OH-terminated α-cristobalite SiO₂(101) bearing 4.9 single Si–OH groups per square nanometer, N atom (in C9H22N3, which has no bond to the surface; bonded to H and 2 C) of reacted N,N'-diisopropyl-N'',N''-dimethylguanidine (turned into C9H22N3 (with H from the slab, with no bond to the surface)), at a coverage of 0.61/nm² / PBEsol ΔSCF on r2SCAN+rVV10 geometries (remark: not checked against measurements; other products may be lower) / core-level N 1s binding-energy shift (relative to N bonded to H and 2 C in gaseous Hguan) 1.22 eV